DFT results

With PET-OMat-S (machine-learned potential), we obtain for the (10-10) face of w-boron nitride (4.4-Å-thick slab) a specific surface energy of -0.4 J m-2.
With r²SCAN, we obtain for the (110) face of orthorhombic CoFe in No. 67 (9.1-Å-thick slab) (remark: doubtful: it includes the strain energy of another functional's geometry) a specific surface energy of 3.0 J m-2.
With PBEsol+D3(BJ), we obtain for the (110) face of rock-salt magnesium telluride (12.5-Å-thick slab) (remark: doubtful: it includes the strain energy of another functional's geometry) a specific surface energy of 0.9 J m-2.
With MACE-MPA-0 (machine-learned potential), we obtain for the (100) face of monoclinic Hf5ZrN6 in No. 12 (13.5-Å-thick slab) a specific surface energy of 1.4 J m-2.